Calculated properties

Q: What does rev-vdW-DF2 give for the band of the Al-N stretch of NH2 bonded to Al (one mode per cell) at the reacting site after the step N-H* + SiMe3(NMe2) → N-SiMe3* + HNMe2 on AlN(10-10), with one NH2 on each top Al and one H on each top N (0.9 nm² cell) (remark: not checked against measurements; the product may have lower forms)?
A: The IR intensity per cell with the field normal to the surface is 19 km/mol.

Q: What does rev-vdW-DF2 give for the band of the O-H stretch of hydrogen-bonded OH bonded to Si (one mode per cell) at the reacting site before the step O-HfCl3* + H2S → O-HfCl2(SH)* + HCl (earlier: HfCl4 binds at O-H and loses Cl as HCl) on hydroxylated α-cristobalite SiO2(101) (single silanols, 4.9 OH/nm²) (1.6 nm² cell) (remark: not checked against measurements)?
A: The IR intensity per cell with the field normal to the surface is 120 km/mol.

Task: estimate the PBEsol result for the band of the C-C stretch of CH3 bonded to C (mixed with the rock of CH3 bonded to C; the highest in wavenumber of 3 such; 4 modes per cell) at the reacting site after the step Hf(NEtMe)4 → Hf(NEtMe)3* + NEtMe* on pristine (0001) face of beta-Si3N4 (1.5 nm² cell) (remark: not checked against measurements; the product may have lower forms; rough, from few k-points).
Answer: IR intensity per cell summed over both in-plane directions 51 km/mol

Q: What does PBEsol give for the band of the skeletal bend at C bonded to O, two Ru and W (mixed with the skeletal bend at Ru bonded to C, O and 9 Ru; the 3rd highest in wavenumber of 3 such; one mode per cell) at the reacting site after the step W(CO)6 → W(CO)5* + CO* on bare Ru(0001) surface (1.0 nm² cell) (remark: not checked against measurements; the product may have lower forms)?
A: The IR intensity per cell with the field normal to the surface is 1.9 km/mol.

Q: What does rev-vdW-DF2 give for the band of the bend of CH bonded to two C and Rh (the 2nd highest in wavenumber of 6 such; one mode per cell) at the reacting site before the step C5H5* + H* → CpH (earlier: CpH dissociates at a bond to H) on bare Rh(111) surface (1.0 nm² cell) (remark: not checked against measurements)?
A: The IR intensity per cell with the field normal to the surface is 0.0 km/mol.

Q: What does PBEsol give for the band of the Mo-F stretch of F bonded to Mo (one mode per cell) at the reacting site after the step MoF6 → MoF5* + F* on bare W(110) surface (1.1 nm² cell) (remark: not checked against measurements; the product may have lower forms)?
A: The IR intensity per cell with the field normal to the surface is 110 km/mol.

Task: estimate the PBEsol result for the band of the Ga-O stretch of O bonded to Ga and Mo (mixed with the Mo-O stretch of O bonded to Ga and Mo; the higher in wavenumber of 2 such; one mode per cell) at the reacting site after the step O-H* + O-MoO2Cl* → (O)2MoO2* + HCl (earlier: MoO2Cl2 binds at O-H and loses Cl as HCl) on amorphous InGaZnO4 slab bearing 6.9 OH per square nanometer of surface (1.2 nm² cell) (remark: not checked against measurements; one small patch, and a learned potential made the glass; the product may have lower forms; rough, from few k-points).
Answer: IR intensity per cell summed over both in-plane directions 12 km/mol

Q: What does rev-vdW-DF2 give for the band of the Si-H stretch of SiH2 bonded to C and Si (2 modes per cell) at the reacting site after the step SiH3CH3(g) → SiH2CH3* + H* (at the two atoms of one dimer (bare Si and bare Si)) on clean Si0.5Ge0.5(001)-2×1 (2.5 nm² cell) (remark: not checked against measurements; the product may have lower forms)?
A: The IR intensity per cell with the field normal to the surface is 19 km/mol.

Q: What does PBEsol give for the band of the rock of SiH2 bonded to C and Ge (mixed with the rock of CH3 bonded to Si; one mode per cell) at the reacting site after the step SiH3CH3(g) → SiH2CH3* + H* (at the two atoms of one dimer (bare Ge and bare Ge)) on clean Ge(001)-2×1 (2.6 nm² cell) (remark: not checked against measurements; the product may have lower forms; rough, from few k-points)?
A: The IR intensity per cell summed over both in-plane directions is 6.2 km/mol.

Task: estimate the PBEsol result for the band of the bend of SiH bonded to three Si (2 modes per cell) at the reacting site after the step SiH2Cl2(g) → SiHCl2* + H* (at the two atoms of one dimer (bare Si and bare Si)) on bare Si(001)-2×1 (2.4 nm² cell) (remark: not checked against measurements; the product may have lower forms).
Answer: IR intensity per cell with the field normal to the surface 0.7 km/mol

Task: estimate the r2SCAN+rVV10 result for the band of the Hf-N stretch of NH bonded to three Hf (mixed with the antisymmetric Hf-O stretch of O bonded to three Hf; skeletal bend at Hf bonded to N and five O; the lower in wavenumber of 2 such; one mode per cell) at the reacting site after the step N-H* + HfCl4 → N-HfCl3* + HCl on aminated monoclinic HfO2(001) covered with bridging NH2 (3.8 per nm²) and bridging OH (3.8 per nm²) (1.1 nm² cell) (remark: not checked against measurements; the product may have lower forms; less sure, as it couples to atoms that were held).
Answer: IR intensity per cell with the field normal to the surface 14 km/mol

Task: estimate the PBEsol result for the band of the symmetric Mo-O stretch of O bonded to Ga and Mo (mixed with the Ga-O stretch of O bonded to Ga and Mo; one mode per cell) at the reacting site after the step MoO2Cl2 → MoO2Cl* + Cl* on pristine (010) face of beta-Ga2O3 (1.4 nm² cell) (remark: not checked against measurements; other bonds also changed, which the equation doesn't show; the product may have lower forms; rough, from few k-points).
Answer: IR intensity per cell summed over both in-plane directions 7.5 km/mol

Task: estimate the PBEsol result for the band of the bend of CH bonded to two C and Ir (mixed with the C-C stretch of CH bonded to two C and Ir; skeletal bend at CH bonded to two C and Ir; the 5th highest in wavenumber of 6 such; one mode per cell) at the reacting site after the step Pt(MeCp)Me3 → Pt(MeCp)Me2* + Me* on bare Ir(111) surface (1.0 nm² cell) (remark: not checked against measurements; other bonds also changed, which the equation doesn't show; the product may have lower forms).
Answer: IR intensity per cell with the field normal to the surface 0.2 km/mol

Task: estimate the rev-vdW-DF2 result for the band of the O-H stretch of weakly hydrogen-bonded OH bonded to two Al (the higher in wavenumber of 2 such; one mode per cell) at the reacting site after the step O-SiMe3* + Al2Me6 → O-Al2Me5* + SiMe4 (earlier: SiMe3(NMe2) binds at O-H and loses NMe2 as HNMe2) on hydroxyl-covered (0001) face of alpha-Al2O3 with 15.3 bridged OH groups/nm² (1.4 nm² cell) (remark: not checked against measurements; the product may have lower forms).
Answer: IR intensity per cell with the field normal to the surface 28 km/mol